First-principles data

| Formula | Case | Method | Remark | Energy of the heaped or upright form less the flat-lying form [eV] |
|---|---|---|---|---|
| cluster of 2 Ti atoms on TiN(111) where the next N layer is replaced in full by O | unreacted with the surface | DFT-PBEsol | the same calculation in r2SCAN+rVV10 missed its lab check; an idealized termination | 3.67 |